Calculated properties

According to PET-OMat-S (machine-learned potential), Rb$_{2}$CrH$_{5}$ [P4/mmm] (remark: not the ground state) has an elastic stiffness constant C$_{44}$ of 11.33 GPa, a Poisson's ratio (Voigt–Reuss–Hill average) of 0.240, a longitudinal wave velocity of the polycrystalline aggregate of 3.669 km/s, a shear sound speed (polycrystalline) of 2.146 km/s and an elastic Debye temperature θ$_{D}$ of 268.3 K. At the PET-MAD-S 1.6 (machine-learned potential) level, TaNb$_{3}$Mo$_{2}$C$_{3}$ [P3m1] shows an elastic stiffness constant C$_{44}$ of 54.04 GPa, a Poisson's ratio (Voigt–Reuss–Hill average) of 0.341, a longitudinal wave velocity of the polycrystalline aggregate of 6.040 km/s, a shear sound speed (polycrystalline) of 2.967 km/s and an elastic Debye temperature θ$_{D}$ of 416.4 K. According to PET-OMat-S (machine-learned potential), Ca2FeO2F2 [I4/mmm] has an elastic stiffness constant C$_{44}$ of 27.88 GPa, a Poisson's ratio (Voigt–Reuss–Hill average) of 0.273, a longitudinal wave velocity of the polycrystalline aggregate of 6.420 km/s, a shear sound speed (polycrystalline) of 3.589 km/s and an elastic Debye temperature θ$_{D}$ of 501.0 K. According to PET-MAD-S 1.6 (machine-learned potential), CdZrAg [P6$_{3}$/mmc] has an elastic stiffness constant C$_{44}$ of 27.26 GPa, a Poisson's ratio (Voigt–Reuss–Hill average) of 0.313, a longitudinal wave velocity of the polycrystalline aggregate of 4.093 km/s, a shear sound speed (polycrystalline) of 2.134 km/s and an elastic Debye temperature θ$_{D}$ of 262.0 K.